1. PbMgIn2Br6 (R3): r2SCAN+rVV10 cell volume per atom 32.8 Å^3/atom
2. V5Mo4Re (P4/mmm): r2SCAN electronic density of states at the Fermi level N(E_F) 0.54 per eV per atom
3. NiCu (P4/nmm): r2SCAN nearest-neighbour Ni–Ni distance 2.42 Å, nearest-neighbour Cu–Cu distance 2.49 Å
4. LaPdZn6 (P4/mmm): r2SCAN V_zz(La) 4.86 ×10²¹ V/m², η_Q(La) 0.00, magnitude of e²qQ/h at the La site 24.2 MHz, highest La NQR frequency 5.19 MHz, V_zz(Pd) 1.14 ×10²¹ V/m², η_Q(Pd) 0.00
5. RbLiNpBr6 (P-31c), Mössbauer hyperfine parameters of 237Np: r2SCAN chemical isomer shift of neptunium with respect to NpAl2 -2 mm/s
6. Rb3PbIn3O8 (R-3m): r2SCAN DOS effective mass m_d* of the conduction band 0.39 m₀, conduction-band effective DOS at 300 K 6.1e+18 per cm³, energy distance from the lowest conduction band to the next 2.54 eV, effective hole mass 4.4 m₀, valence-band density-of-states effective mass 7.7 m₀, effective DOS N_v (T = 300 K) 5.4e+20 per cm³
7. Cu3GeO4 (I-42m): r2SCAN+U formation energy -1.03 eV per atom
8. rock salt terbium monosulfide: r2SCAN plasma energy ħω_p 7.10 eV, Fermi-surface rms average of v_F 9.77 ×10⁵ m/s, electrical resistivity times electron MFP 10.0 ×10⁻¹⁶ Ω m²
9. La2Pt2In (P4/mbm): r2SCAN electronic density of states at the Fermi level N(E_F) 0.64 per eV per atom
10. Gd4Si2O7Se3 (I41/amd): r2SCAN n(O 2p) per atom summed over filled states 5.0, barycentre of the filled part of the O 2p band referenced to the valence band edge E_v -4.92 eV, n(Se 4p) per atom summed over filled states 4.7, barycentre of the filled part of the Se 4p band referenced to the valence band edge E_v -1.75 eV
11. Ga2BiSb (I-42d): r2SCAN+rVV10 absorptance averaged over the solar spectrum in the opaque limit 55 %, visible transmittance T_vis at a film thickness of 10 nm 32 %, width of the hyperbolic region 0.00 eV, interband ε_2 averaged over 800–2500 nm 9.4
12. TlInZrSe3 (P21/m): r2SCAN+rVV10 formation energy relative to the convex hull 17 meV per atom, atomization energy per atom 4.19 eV per atom, ρ_calc 6.54 g/cm³, ΔH_f (incl. SOC) -0.988 eV per atom
13. VNi6Ga (P4/mmm): r2SCAN plasma energy ħω_p 1.98 eV, Fermi-surface rms average of v_F 3.15 ×10⁵ m/s, electrical resistivity times electron MFP 44.6 ×10⁻¹⁶ Ω m², ω_p,min 1.91 eV, maximum plasma energy ħω_p 2.11 eV, resistivity scaling figure of merit ρλ for the best axis 40.3 ×10⁻¹⁶ Ω m²
14. CaMnN2 (Pnma): r2SCAN Mn–N nearest-neighbor distance 1.68 Å, Ca–N nearest-neighbor distance 2.47 Å
15. Mg2Pt2Al (C2/c): r2SCAN D(E_F) with spin-orbit interaction 0.22 per eV per atom, E_coh (SOC) 4.32 eV per atom
16. Mn2FeTi3(PO4)6 (R3): r2SCAN+U cell volume per atom 12.4 Å^3/atom